Simulation summary

- SnSe2, sheet: PBE EA 5.27 eV